Calculated properties

When CuNi(SO<sub>4</sub>)<sub>2</sub> (P2<sub>1</sub>/c, no. 14) is calculated with r²SCAN+U, the nearest neighbours (S–O) is 1.46 Å, the nearest neighbours (Cu–O) is 1.91 Å and the nearest neighbours (Ni–O) is 2.01 Å.
When CsPt(HF<sub>2</sub>)F<sub>4</sub> (C2, no. 5) is calculated with r2SCAN meta-GGA, the nearest neighbours (H–F) is 1.15 Å, the nearest neighbours (Pt–F) is 1.89 Å and the nearest neighbours (Cs–F) is 2.98 Å.
When Ba<sub>2</sub>MgAu<sub>4</sub>Al<sub>3</sub> (P-4m2, no. 115) is calculated with r2SCAN meta-GGA, the nearest neighbours (Au–Al) is 2.65 Å, the nearest neighbours (Mg–Au) is 2.73 Å and the nearest neighbours (Ba–Au) is 3.49 Å.
We ran r²SCAN+rVV10 on K2Au2ThTe4 (C2/m) and found that its nearest neighbours (Au–Te) is 2.71 Å, its nearest neighbours (Th–Te) is 3.17 Å and its nearest neighbours (K–Te) is 3.46 Å.
When Pd<sub>5</sub>Ag<sub>2</sub>Zn (I4/mmm, no. 139) is calculated with r2SCAN meta-GGA, the nearest neighbours (Pd–Ag) is 2.77 Å, the nearest neighbours (Pd–Pd) is 2.77 Å and the nearest neighbours (Pd–Zn) is 2.77 Å.
When LaNbO<sub>4</sub> (I4<sub>1</sub>/amd, no. 141) is calculated with r2SCAN meta-GGA, the nearest neighbours (Nb–O) is 1.85 Å and the nearest neighbours (La–O) is 2.45 Å.
We ran r2SCAN meta-GGA on Ti<sub>4</sub>Pd<sub>3</sub>Cu<sub>2</sub> (C2/m, no. 12) and found that its nearest neighbours (Ti–Pd) is 2.62 Å and its nearest neighbours (Ti–Cu) is 2.71 Å.
When Co<sub>3</sub>RhPd (Cmcm, no. 63) is calculated with r2SCAN meta-GGA, the nearest neighbours (Co–Co) is 2.29 Å, the nearest neighbours (Co–Pd) is 2.51 Å and the nearest neighbours (Co–Rh) is 2.58 Å.
We ran r2SCAN meta-GGA on Ca<sub>3</sub>Pt<sub>2</sub>Ag (P4/mmm, no. 123) and found that its nearest neighbours (Ca–Pt) is 2.98 Å and its nearest neighbours (Ca–Ag) is 3.19 Å.
When Y<sub>5</sub>Bi<sub>4</sub>Se (I4/m, no. 87) is calculated with r²SCAN+rVV10, the nearest neighbours (Y–Se) is 3.01 Å and the nearest neighbours (Y–Bi) is 3.09 Å.
When CsBiMn<sub>2</sub>Br<sub>8</sub> (R32, no. 155) is calculated with r²SCAN+U+rVV10, the nearest neighbours (Mn–Br) is 2.43 Å, the nearest neighbours (Bi–Br) is 2.89 Å and the nearest neighbours (Cs–Br) is 3.90 Å.
When PdSi<sub>3</sub>P<sub>4</sub> (I-42m, no. 121) is calculated with r2SCAN meta-GGA, the nearest neighbours (Si–P) is 2.25 Å and the nearest neighbours (Pd–P) is 2.30 Å.
We ran r²SCAN+rVV10 on Sr<sub>4</sub>Fe<sub>3</sub>IrSi<sub>4</sub> (Pm, no. 6) and found that its nearest neighbours (Fe–Si) is 2.36 Å, its nearest neighbours (Ir–Si) is 2.37 Å and its nearest neighbours (Sr–Si) is 3.15 Å.
We ran r2SCAN meta-GGA on La<sub>2</sub>PdZn<sub>5</sub> (Cmcm, no. 63) and found that its nearest neighbours (Zn–Zn) is 2.51 Å, its nearest neighbours (Pd–Zn) is 2.58 Å and its nearest neighbours (La–Zn) is 3.11 Å.
We ran r2SCAN meta-GGA on La<sub>5</sub>Ir<sub>2</sub>Au (I4/mcm, no. 140) and found that its nearest neighbours (La–Ir) is 2.94 Å and its nearest neighbours (La–Au) is 3.40 Å.
When In<sub>2</sub>ZrCl<sub>5</sub>F (I4mm, no. 107) is calculated with r²SCAN+rVV10, the nearest neighbours (Zr–F) is 1.95 Å, the nearest neighbours (Zr–Cl) is 2.48 Å and the nearest neighbours (In–Cl) is 3.27 Å.